Calculated properties

Calculations on the etch step (*O)3Si(OH) + HF(g) + NH3(g) → (*O)2SiF(OH) + *OH + NH3(g) (HF breaking the Si-O back bond, with NH3 as the proton's relay) on amorphous SiO2 surface with 4.1 OH nm⁻² (starting geometry around one Si atom: Si-O bonds of 1.60, 1.63, 1.64 and 1.64 Å, in a cell of 1.45 nm²) with ωB97M-V//r²SCAN+rVV10 with a CCSD(T) cluster correction (remark: not checked against measurements; a proton is already shared or passed in the adsorbed state; one patch of a glass that a learned potential made; one site of one small amorphous model; the surface is metastable, as it has a lower form) yield a combined adsorption energy of the two reactant molecules before reaction (negative = exothermic) of -1.55 eV.